formula	case	theory	remark	sliding barrier per area [meV/Å²]	peak interlayer shear stress [MPa]	2D elastic constant C11 of one layer [N/m]	2D elastic constant C12 of one layer [N/m]
bilayer of H-WSeTe (Se-W-Te from the bottom) on H-WSeTe (Te-W-Se from the bottom) sliding from AbA BcB to AbA CaC stacking	sites lettered from the bottom, anions in capitals	r2SCAN+rVV10	not checked against measurements	1.720	440	114.2	19.6